DFT results

When Ca6GeO2Si (space group Imm2) is calculated with SevenNet-0 (machine-learned potential), the volume is 21.3 A^3/atom.
We ran MACE-MPA-0 (machine-learned potential) on MgS2Se4Zn5 (space group Cm) (-1.5% uniaxial strain along [001], other dimensions held) and found that its strain energy E_s is 1.807 meV per atom and its applied uniaxial stress (σ > 0 for tension) is -1.692 GPa.
When Mo3W (space group P4/nmm) is calculated with DFT-PBEsol, the bulk resistivity at room temperature is 6.1 micro-ohm cm.
We ran SevenNet-l3i5 (machine-learned potential) on Al4TaTi (space group Amm2) and found that its volume is 16.1 A^3/atom.
When Cd2CsRbSb2 (space group P4mm) is calculated with DFT-PBEsol, the electronic DOS in a window of about ±0.2 eV centered on the Fermi energy is 0.093 states/eV per atom, the Voigt–Reuss–Hill shear modulus is 10.44 GPa, the isotropic Young's modulus in the Voigt–Reuss–Hill (VRH) scheme is 26.71 GPa, the c11 is 43.86 GPa, the c12 is 10.48 GPa and the c13 is 12.70 GPa.
When V4Cr3Fe (space group C2) is calculated with MACE-MPA-0 (machine-learned potential), the volume is 12.4 A^3/atom.
We ran DFT-r2SCAN on IrPd2Zn (space group I4/mmm) and found that its 300 K lattice-scattering resistivity in the basal plane is 31.65 micro-ohm cm, its c-axis electron-phonon resistivity at room temperature is 86.08 micro-ohm cm, its EPC constant λ is 0.582 and its mean free path l_e of conduction electrons at room temperature is 3.937 nm.
We ran DFT-HSE06 on InLi2Pt (space group P4/mmm) (remark: doubtful: it includes the strain energy of another functional's geometry) and found that its formation enthalpy is -0.56 eV per atom.
When Mo2NiRu3 (space group P-6m2) is calculated with GAM, the formation enthalpy is 0.13 eV per atom.
We ran DFT-r2SCAN on AsIrTe (space group Pmn21) (-1% biaxial strain in the (100) plane) and found that its strain energy E_s is 3.779 meV per atom and its average of the two in-plane principal stresses (tension taken as positive) is -2.977 GPa.
We ran DFT-r2SCAN on copper(II) hexafluorotitanate (CuTiF6) (space group Fm-3m) and found that its electronic DOS in a window of about ±0.2 eV centered on the Fermi energy is 0.470 states/eV per atom, its spin polarization ratio near the Fermi energy is -100 % and its maximum site-projected spin moment is 0.828 μ_B.
We ran DFT-HSE06 on Pb3S3Se2Sn2 (space group R3m) (remark: doubtful: the cells may differ in a second way, such as a distortion that only some of them made, so their differences needn't come from the stated change) and found that its calculated bandgap energy is 0.33 eV.
When Bi2GaInO8 (space group P-1) is calculated with DFT (LDA) (remark: doubtful: the gap is so narrow that the bands may be crossed or inverted), the calculated direct band gap is 0.038 eV.
We ran DFT-r2SCAN on O6Ti2Zr (space group Cm) and found that its volume is 11.6 A^3/atom.
We ran DFT-PBEsol on B2 MgLa (space group Pm-3m) and found that its EPC constant λ is 0.498 and its mean free path l_e of conduction electrons at room temperature is 3.792 nm.
When NiP4Ru4Zn3 (space group P-43m) is calculated with r2SCAN+rVV10, the formation enthalpy is -0.22 eV per atom.